Calculated properties

Calculations on a Si dangling bond (backed by three N) near the interface of Si3N4 on GaN(1-100) (5.0 Å into the amorphous Si3N4 from interface 2) with TASK (remark: one site in one model; one charge is only metastable; the same calculation in HSE06 missed its lab check) yield a +1/0 trap level above the GaN valence band edge of 3.21 eV, a +1/-1 trap level above the GaN valence band edge of 3.37 eV and a 0/-1 trap level above the GaN valence band edge of 3.53 eV. Calculations on V_Ga near the interface of SiO$_2$ with the (1-100) face of GaN (3.4 Å into the GaN from interface 2, site bonded to 4 N) with HSE06 hybrid DFT (remark: one site in one model; the defect moves or rebonds away from this site; not converged with the cell's size; this method missed its lab check) yield a +4/+3 trap level above the GaN valence band edge of 0.11 eV, a trap level (+4/+3) below E$_C$ of GaN of 3.10 eV, a +4/+3 trap level above the valence band edge of amorphous SiO$_2$ of 1.38 eV and a depth of the (+4/+3) defect level below the conduction band edge of amorphous SiO$_2$ of 6.09 eV. Calculations on the O_N defect near the Al$_2$O$_3$-on-GaN(0001) interface (d = 1.1 Å from interface 2 into GaN, (000-1) N-face of GaN abutting Al$_2$O$_3$, NN: 1 Al + 3 Ga) with HSE06 hybrid DFT (remark: one site in one model; one charge is only metastable; this method missed its lab check) yield a +1/-1 trap level above the GaN valence band edge of 3.95 eV, a trap level (+1/-1) below E$_C$ of GaN of -0.73 eV, a +1/-1 trap level above the valence band edge of amorphous Al$_2$O$_3$ of 5.40 eV and a depth of the (+1/-1) defect level below the conduction band edge of amorphous Al$_2$O$_3$ of 0.04 eV. With r2SCAN meta-GGA, we obtain for interstitial H near the interface of HfO2 on GaN(0001) (0.1 Å into the GaN from interface 2, the N face, (000-1), of GaN against HfO2, bonded to 1 N at charge +1, bonded to 3 Hf at charge -1) (remark: one site in one model; one charge is only metastable; the H stays a proton, with its electrons on the stack's own atoms; the same calculation in HSE06 missed its lab check) a +1/0 trap level above the GaN valence band edge of 3.16 eV. Calculations on a Ga dangling bond (backed by three N) with added NH2 near the interface of Al2SiO5 on GaN(0001) (0.8 Å into the GaN from interface 1, the Ga face, (0001), of GaN against Al2SiO5) with TASK (remark: one site in one model; a metastable level in HSE06; a lower structure may be missing; the passivant also bonds to other atoms; its depth differs with its charge; the same calculation in HSE06 missed its lab check) yield a +2/+1 trap level above the GaN valence band edge of 0.20 eV. Calculations on an Al vacancy near the interface of pseudomorphic Al0.5Ga0.5N on GaN(0001) (1.0 Å into the Al0.5Ga0.5N from interface 2, the N face, (000-1), of GaN against Al0.5Ga0.5N, at a site bonded to 4 N) with HSE06 hybrid DFT (remark: one site in one model; this method missed its lab check) yield a 0/-1 trap level above the GaN valence band edge of 1.30 eV, a trap level (0/-1) below E$_C$ of GaN of 1.92 eV, a 0/-1 trap level above the Al$_{0.5}$Ga$_{0.5}$N valence band edge of 1.66 eV, a trap level (0/-1) below E$_C$ of Al$_{0.5}$Ga$_{0.5}$N of 2.49 eV, a -1/-2 trap level above the GaN valence band edge of 1.73 eV and a trap level (-1/-2) below E$_C$ of GaN of 1.48 eV. With TASK, we obtain for C on N's site with added H near the interface of pseudomorphic Al0.25Ga0.75N on GaN(0001) (interface 1 (Al$_{0.25}$Ga$_{0.75}$N on Ga-polar GaN(0001)), 4.2 Å into the GaN) (remark: one site in one model; one charge is only metastable; the passivant doesn't stay bonded at the defect; the same calculation in HSE06 missed its lab check) a +1/0 trap level above the GaN valence band edge of -0.77 eV.